Calculated properties

Q: What does MS1 give for ordered ScOBr₀.₅I₀.₅ [#99]?
A: The hole mass (harmonic mean over directions) is 0.583 m_e.

Task: estimate the mTASK result for Hf₃S₅Te [#157].
Answer: hole mass (harmonic mean over directions) 0.467 m_e

Q: What does r²SCAN give for SrVP₂O₈ [#12] (remark: doubtful)?
A: The hole mass (harmonic mean over directions) is 3.213 m_e.

Task: estimate the r²SCAN result for ordered Hf₀.₂₅Zr₀.₇₅O₂ [#6].
Answer: hole mass (harmonic mean over directions) 1.176 m_e, highest zone-centre vibration of the computed cell 694.9 cm⁻¹ and energy of mixing from HfO2 and ZrO2 in the Pnma structure 0.268 meV/atom